Computed values

formula & symmetry & system & method & ε_⊥ (normal to the (0001) plane) [%] \\
\hline
InGaNAs & No. 160 & biaxial ε_∥ = +2.4%, (0001) plane & PBE & -1.754 \\
lithium aluminum disulfide (LiAlS2) & No. 156 & biaxial ε_∥ = -3%, (0001) plane & PBEsol & 2.315 \\